First-principles data

crystal	space group	functional	screening parameter [Å⁻¹]
ScGaO3	Pna2_1, No. 33	a fit to the RPA's screening (on r2SCAN's bands)	1.44
LaYO2(O2)	Cm, No. 8	a fit to the RPA's screening (on r2SCAN's bands)	1.43
As4Se5	P2_1, No. 4	a fit to the RPA's screening (on r2SCAN's bands)	1.16
BaSrPb2O6	Pmn21	a fit to the RPA's screening (on r2SCAN's bands)	1.32
Li2Si2O5	Ccc2, No. 37	a fit to the RPA's screening (on r2SCAN's bands)	1.38
ordered In1.5Ga0.5O3	R-3, No. 148	a fit to the RPA's screening (on r2SCAN's bands)	1.41
HgCdS2	P3m1	a fit to the RPA's screening (on r2SCAN's bands)	1.21
Tl2AlF5	P4/mmm, No. 123	a fit to the RPA's screening (on r2SCAN's bands)	1.25
AgMg2AlTe4	I-4	a fit to the RPA's screening (on r2SCAN's bands)	1.12
MgSiAsP	I2_12_12_1, No. 24	a fit to the RPA's screening (on r2SCAN's bands)	1.18
CuGa3As2Te2	P-4m2, No. 115	a fit to the RPA's screening (on r2SCAN's bands)	1.19
Zn2Sn2Sb3P	C2, No. 5	a fit to the RPA's screening (on r2SCAN's bands)	1.15
Sr(N3)2	Fddd	a fit to the RPA's screening (on r2SCAN's bands)	1.34
ZnScGaO4	R3m, No. 160	a fit to the RPA's screening (on r2SCAN's bands)	1.45
Cu2HgSiSe3S	Cm, No. 8	a fit to the RPA's screening (on r2SCAN's bands)	1.23
AgZn3GaS5	P1	a fit to the RPA's screening (on r2SCAN's bands)	1.28
Cd2SnSe4	I-4	a fit to the RPA's screening (on r2SCAN's bands)	1.18
Ruddlesden-Popper Ba2ZrO4	I4/mmm	a fit to the RPA's screening (on r2SCAN's bands)	1.38
CaZn2N2	P-3m1, No. 164	a fit to the RPA's screening (on r2SCAN's bands)	1.41
chalcopyrite LiInTe2	I-42d, No. 122	a fit to the RPA's screening (on r2SCAN's bands)	1.10
Mg2Zn3SeS4	I-4m2	a fit to the RPA's screening (on r2SCAN's bands)	1.23
Sr2AlO3F	P4/nmm, No. 129	a fit to the RPA's screening (on r2SCAN's bands)	1.44
orthorhombic CdSnO3	-	a fit to the RPA's screening (on r2SCAN's bands)	1.44
CdSc2O4	Fd-3m, No. 227	a fit to the RPA's screening (on r2SCAN's bands)	1.41